tetradymite-type Sb2SeTe2 (space group R-3m), S substituting for Se, 1 in 13 | LDA (remark: doubtful: it includes the strain energy of another functional's geometry) | ΔE_sub -0.1 eV
A15 Nb3Al (space group Pm-3n), Ag substituting for Nb, 1 in 24 | HSE06 | DOS near E_F (about ±0.4 eV) 0.742 states/eV per atom